compound, symmetry, functional, remark, result
BaSm2ZnO5, Pnma, HSE06, 4f levels left out, calculated electronic band gap 4.58 eV
ZnSO4·7H2O, P212121, HSEsol, -, isotropic shear modulus 13.2 GPa; isotropic modulus of elasticity E 34.3 GPa; orientation-averaged Poisson's ratio 0.302; elastic stiffness c11 43.7 GPa; elastic stiffness c12 22.3 GPa; elastic stiffness c13 21.7 GPa